First-principles data

At the HSE06 level, the (0 2 -1) face of CuZn3InS5 (P1) (CuZn3InS4-terminated, with S beneath, from the bulk band edges) shows an electron affinity of 3.98 eV.
According to HSE06, the (100) surface of SrHo2S4 (Pnma) (ending in Sr over S, from the bulk band edges) (remark: 4f levels left out) has an electron affinity of 2.51 eV.
According to r2SCAN, the (3 1 0) face of Zn3BeS4 (P-43m) (terminated by Zn (out of ZnBe), with S (out of Zn2S2), ZnBe, S, ZnS2 (out of Zn2S2) and S beneath, from the bulk band edges) has an electron affinity of 2.42 eV.
At the r2SCAN+rVV10 level, the (2 0 -1) face of Si2TeSe3 (Cm) (Se-terminated, with Se and 2 Si beneath, from the bulk band edges) shows an electron affinity of 4.28 eV.